ScZr$_{3}$C$_{2}$S$_{2}$ (P3m1, No. 156) | r2SCAN | nearest-neighbour bond length d(Zr–C) 2.32 Å | nearest-neighbour bond length d(Sc–C) 2.34 Å | nearest-neighbour bond length d(Sc–S) 2.67 Å | nearest-neighbour bond length d(Zr–S) 2.68 Å
KGaZrBr6 (P-31c) | r²SCAN+rVV10 | nearest-neighbour bond length d(Zr–Br) 2.64 Å | nearest-neighbour bond length d(Ga–Br) 3.02 Å | nearest-neighbour bond length d(K–Br) 3.22 Å
Ta2Co3Zn2 (R-3m) | r2SCAN | nearest-neighbour bond length d(Co–Zn) 2.42 Å | nearest-neighbour bond length d(Ta–Co) 2.42 Å
YSiO$_{2}$N (Cmcm, No. 63) | r2SCAN | nearest-neighbour bond length d(Si–O) 1.64 Å | nearest-neighbour bond length d(Si–N) 1.69 Å | nearest-neighbour bond length d(Y–O) 2.24 Å
NbFe8Al3 (P3m1) | r2SCAN | d$_{NN}$(Fe–Fe) 2.37 Å | nearest-neighbour bond length d(Fe–Al) 2.75 Å | nearest-neighbour bond length d(Nb–Fe) 2.80 Å
AlNb$_{3}$(PO$_{4}$)$_{6}$ (R3, No. 146) | r2SCAN | nearest-neighbour bond length d(P–O) 1.48 Å | nearest-neighbour bond length d(Al–O) 1.87 Å | nearest-neighbour bond length d(Nb–O) 1.94 Å
Ra$_{2}$FePaO$_{6}$ (Fm-3m, No. 225) | r²SCAN+U | nearest-neighbour bond length d(Fe–O) 2.08 Å | nearest-neighbour bond length d(Pa–O) 2.18 Å | nearest-neighbour bond length d(Ra–O) 3.01 Å
CaLa$_{2}$P (R-3m, No. 166) | r²SCAN+rVV10 | nearest-neighbour bond length d(La–P) 2.91 Å | nearest-neighbour bond length d(Ca–La) 4.02 Å
SrMgSn$_{3}$ (I-4m2, No. 119) | r2SCAN | nearest-neighbour bond length d(Mg–Sn) 3.03 Å | d$_{NN}$(Sn–Sn) 3.03 Å | nearest-neighbour bond length d(Sr–Sn) 3.60 Å
Sc$_{2}$Pd$_{9}$Sn (P4/mmm, No. 123) | r2SCAN | nearest-neighbour bond length d(Sc–Pd) 2.80 Å | d$_{NN}$(Pd–Pd) 2.81 Å | nearest-neighbour bond length d(Pd–Sn) 2.82 Å
Mg2Ag3Al2 (C2/m) | r2SCAN | nearest-neighbour bond length d(Ag–Al) 2.72 Å | nearest-neighbour bond length d(Mg–Ag) 2.83 Å
Ba$_{2}$CaCoFe$_{2}$F$_{14}$ (C2/c, No. 15) | r²SCAN+U | nearest-neighbour bond length d(Fe–F) 1.91 Å | nearest-neighbour bond length d(Co–F) 1.98 Å | nearest-neighbour bond length d(Ca–F) 2.23 Å | nearest-neighbour bond length d(Ba–F) 2.66 Å
FeNb4S8 (C2/m) | r²SCAN+rVV10 | nearest-neighbour bond length d(Fe–S) 2.40 Å | nearest-neighbour bond length d(Nb–S) 2.44 Å
MnIrO4 (I41md) | r²SCAN+U | nearest-neighbour bond length d(Mn–O) 1.90 Å | nearest-neighbour bond length d(Ir–O) 1.94 Å
FePt12Cu3 (P4/mmm) | r2SCAN | nearest-neighbour bond length d(Fe–Pt) 2.73 Å | nearest-neighbour bond length d(Pt–Cu) 2.73 Å | d$_{NN}$(Pt–Pt) 2.73 Å
NbMnRh₂ (Pmmn) | r2SCAN | nearest-neighbour bond length d(Mn–Rh) 2.67 Å | nearest-neighbour bond length d(Nb–Rh) 2.70 Å